1. Ge2MnSe4 (R-3m, no. 166), titanium substituting for manganese (TiMn), 1 in 4: HISS total spin magnetic moment of the cell 11.64 μ_B, highest spin magnetic moment among all atomic sites 4.358 μ_B
2. CuGaSiSe4 (I-4, no. 82), neutral silicon-site vacancy (VSi), 35-atom cell, from the pure elements: SevenNet-0 (machine-learned potential) formation enthalpy 2.00 eV
3. SrAu6Si (R-3m, no. 166), (11-20) facet, 10.1 Å film: HSE06 computed band gap 0.00 eV
4. Y3Si2 (P4/mbm, no. 127), lanthanum substituting for yttrium (LaY) (4-fold site), 1 in 18: HISS DOS within ~0.4 eV of E_F 0.617 states/eV per atom
5. BaNb2O6 (C2/m), neutral Cu interstitial, 27-atom cell, from the pure elements: r2SCAN+D3(BJ) (remark: doubtful: it includes the strain energy of another functional's geometry) formation enthalpy 2.54 eV
6. LaRhGa4Si2 (P4/mmm, no. 123): PET-OMat-S (machine-learned potential) second-order elastic constant C44 53.78 GPa, polycrystalline Poisson's ratio ν (Hill average) 0.299, longitudinal sound velocity v_l (polycrystalline) 4.665 km s⁻¹, transverse wave speed c_T in a polycrystalline solid 2.500 km s⁻¹, Debye temperature Θ_D from the average sound velocity 312.6 K
7. Mg3Zn4O7 (Imm2, no. 44), neutral zinc-site vacancy (VZn) (site 2 of 2), 28-atom cell: PBEsol+D3(BJ) computed largest energy gap near the Fermi level 1.595 eV, computed energy of the lowest unoccupied state relative to the highest occupied state 0.000 eV
8. Ag12Al5Ga (P-62m, no. 189): WC (remark: doubtful: it includes the strain energy of another functional's geometry) energy relative to the composition-weighted average of Ag2Al and Ag2Ga in their P-62m forms 0.909 meV/atom
9. Sc4Ru3Fe (I4/mmm, no. 139), (100) facet, 4.5 Å film: r2SCAN workfunction 3.63 eV
10. NiAuIn2 (P-3m1, no. 164), (11-20) facet, 6.2 Å film: HSE06 computed band gap 0.00 eV
11. B2 CoSi: PBEsol+DMFT maximum long-time d-shell magnetic moment in the paramagnetic phase 0.262 μ_B, largest instantaneous d-electron local moment 1.315 μ_B
12. Pd3Zn2O8 (C2/m), (110) surface, 10.0 Å film: rMS-RPBEl electron affinity (EA) 5.71 eV